Within DFT (r2SCAN), an O atom (bonded to 3 Ga; 3.01 Å from the defect) at an O vacancy holding one H (charge +1; as H on metal; the missing O was bonded to 3 Ga; nearest metals Ga at 1.9 Å, Ga at 2.1 Å, Ga at 2.4 Å, Ga at 3.4 Å and Ga at 3.6 Å) in a-InGaO (In:Ga = 1:5) (remark: not checked against measurements; a learned potential made the glass; includes a lasting rearrangement of the glass; without the cell's charged background, about 0.2 eV higher per unit of positive charge; with the core hole its sign may differ) is found to have an initial-state contribution to the O 1s binding energy shift from the average over O atoms in the defect-free film of -0.39 eV and an initial-state contribution to the O 1s binding energy shift, referenced to the same atom with no defect present of -0.60 eV.

Within DFT (r2SCAN), an O atom (bonded to 2 In and 1 Ga; 3.48 Å from the defect) at an O vacancy with one H 3.4 Å away (charge -1; as H on metal; the missing O was bonded to 3 In and 1 Ga; the metals nearest to the vacant site are Ga at 1.5 Å, Zn at 1.9 Å, Ga at 2.2 Å, Zn at 3.2 Å and Ga at 3.3 Å) in amorphous InGaZnO$_4$ (remark: not checked against measurements; a learned potential made the glass; metals trap two of the electrons, and in HSE06 such forms are almost never as stable as charge +1; without the cell's charged background, about 0.2 eV higher per unit of positive charge; with the core hole its sign may differ) is found to have an initial-state contribution to the O 1s binding energy shift from the average over O atoms in the defect-free film of -0.28 eV and an initial-state contribution to the O 1s binding energy shift, referenced to the same atom with no defect present of -0.13 eV.

Within DFT (r2SCAN), an O atom (of a hydroxyl; neighbours In at 2.25 Å (which has 6 O), In at 2.27 Å (6 O), In at 2.28 Å (6 O); H at 0.983 Å; 0.98 Å from the defect) at interstitial H (charge +1; as a hydroxyl; nearest metals In at 2.8 Å, In at 2.9 Å, In at 2.9 Å, In at 3.0 Å and In at 3.0 Å) in amorphous phase of In-Ga-Zn-O with 10:1:1 cation stoichiometry (remark: not checked against measurements; a learned potential made the glass; includes a lasting rearrangement of the glass; without the cell's charged background, about 0.2 eV higher per unit of positive charge; with the core hole its sign may differ) is found to have an initial-state contribution to the O 1s binding energy shift from the average over O atoms in the defect-free film of 0.51 eV and an initial-state contribution to the O 1s binding energy shift, referenced to the same atom with no defect present of 0.70 eV.

An O atom (bonded to 3 Ga; 3.94 Å from the defect) at interstitial H (charge -1; as a hydroxyl; nearest metals Ga at 2.3 Å, Ga at 2.4 Å, Ga at 2.6 Å, Ga at 2.7 Å and Ga at 2.8 Å) in amorphous phase of In-Ga-Zn-O with 1:4:1 cation stoichiometry was studied in DFT (r2SCAN) (remark: not checked against measurements; a learned potential made the glass; metals trap two of the electrons, and in HSE06 such forms are almost never as stable as charge +1; includes a lasting rearrangement of the glass; without the cell's charged background, about 0.2 eV higher per unit of positive charge; with the core hole its sign may differ), where its initial-state contribution to the O 1s binding energy shift from the average over O atoms in the defect-free film equals -0.20 eV and its initial-state contribution to the O 1s binding energy shift, referenced to the same atom with no defect present equals 0.17 eV.